Calculated properties

cubic HfCo₅ [No. 216], Ni_Co defect (16-fold site), 1 in every 20 substituted; DFT-PBEsol; lattice parameter a: 6.604 Å; average distance from the impurity site to the 16 nearest atoms: 2.766 Å; volume change per atom: 0.059 %